Formula; Space group; System; Functional; Remark; Result
Sn2Zn3Au2; P63/mmc; neutral Au_i, supercell size: 42 atoms; r²SCAN; doubtful: a label or description may not fit the structure that was computed; density of states within about 0.4 eV of the Fermi level 0.300 states/eV per atom
Sn2Ca; R-3m; In_Sn (6-fold site), In doping level: 6.25%; rMS-RPBEl; -; density of states within about 0.4 eV of the Fermi level 0.143 states/eV per atom
LaPdP; P63/mmc; Ag substituting for Pd, 1 in 8; HSEsol+SOC; doubtful; density of states within about 0.4 eV of the Fermi level 0.417 states/eV per atom
Al7Ni; Fm-3m; Cu_Ni, substitution level 1/4; LDA; -; density of states within about 0.4 eV of the Fermi level 0.412 states/eV per atom
VPt8; I4/mmm; -; HISS; -; density of states within about 0.4 eV of the Fermi level 0.727 states/eV per atom
InIrO4; P21/c; Cl_O (next to 2 In and 1 Ir), substitution level 1/16; HISS; -; density of states within about 0.4 eV of the Fermi level 0.107 states/eV per atom
AgPt3; P-6m2; Au_Ag, substitution level 1/9; PBEsol; -; density of states within about 0.4 eV of the Fermi level 1.139 states/eV per atom
AgZnGa; I4mm; In substituting for Zn, 1 in 9; r²SCAN; -; density of states within about 0.4 eV of the Fermi level 0.241 states/eV per atom
SnZr4Se5Te5; P3m1; -; HISS; -; density of states within about 0.4 eV of the Fermi level 0.091 states/eV per atom
InFeHf2; P4/mmm; Co_Fe, Co doping level: 12.5%; PBEsol; -; "density of states within about 0.4 eV of the Fermi level 0.904 states/eV per atom; spin polarisation near the Fermi level 5.25 %; net spin moment of the cell 1.579 μB; largest spin moment on one atom 0.756 μB"
HfRh6Al5; C2/m; neutral Hf-on-Al antisite (site 2 of 3), 36-atom cell; r²SCAN; -; density of states within about 0.4 eV of the Fermi level 0.413 states/eV per atom
Ni2B (dinickel boride); I4/mcm; In_B, substitution level 1/8; r²SCAN-L; -; density of states within about 0.4 eV of the Fermi level 0.725 states/eV per atom